First-principles data

* Zn2SnSiO6 (space group R3), +2.4% biaxial strain in the (0001) plane, other dimensions held: r2SCAN CBM effective mass 0.26 mₑ
* K2Sn2AsSb (space group P3m1), +2% uniaxial strain along [1-100]: HSE06 (remark: doubtful: the step to a band edge, which was taken from another method's bands, may not hold here) theoretical bandgap 0.34 eV